crystal	symmetry	observed	method	remark	ΔE_f [eV atom⁻¹]
Rh3Ag	Cmmm	-	N12	-	0.24
Hf4O	Pm-3m	-	HSE06	-	-1.04
CrMo2Os6Si3	Immm	-	PBEsol	-	-0.03
ZnMn4S2Te3	R3m	-	PET-OMat-S (machine-learned potential)	-	-0.30
HfZrN2O	I4mm	-	MS0	-	-2.35
dolomite CaMgC2O6	R-3	formation enthalpy -557.29 kcal/mol (298 K)	PBEsol	-	-2.24
Ga3P2As	I-4m2	-	PBEsol	-	-0.37
RbSrBi	P4/nmm	-	PET-OMat-S (machine-learned potential)	-	-0.66
CuSnO2	P6_3/mmc	-	BLYP	doubtful: it includes the strain energy of another functional's geometry	-0.55
LaSc4	I4/mmm	-	r²SCAN	-	0.08
Sr2SeTe	P4/mmm	-	LAK	-	-2.06
KAgF6	R-3m	-	SCAN+rVV10	-	-1.55
Y6Sb3TeSe2	C2/m	-	MACE-MPA-0 (machine-learned potential)	-	-1.41
KHIBr	P63mc	-	r²SCAN+D3(BJ)	-	-1.12
TiTaP	Pmmn	-	HSE06	doubtful: it includes the strain energy of another functional's geometry	-0.88
La2Co5PtAl4	Cmmm	-	PET-OMat-S (machine-learned potential)	-	-0.48
Zn6TaV3O16	Cm	-	r²SCAN+D3(BJ)-ATM	-	-2.20
LiFeBr4	I-4	-	HSE06	-	-1.17
rock-salt CaO	Fm-3m	formation enthalpy -151.9 kcal/mol (cubic)	PBEsol+D3(BJ)	doubtful: it includes the strain energy of another functional's geometry	-3.16
In2Al5Sb4As3	R3m	-	GAM	-	0.21
ordered Hg0.5Cd0.5Te	Pmc2_1	-	LDA	-	-0.19
K2AgAuTe2	P-6m2	-	r²SCAN	-	-0.77
Ba3Ti2O6	I4/mmm	-	MACE-MPA-0 (machine-learned potential)	-	-2.94
NiAg2Sn2	P-6m2	-	PBEsol	-	-0.09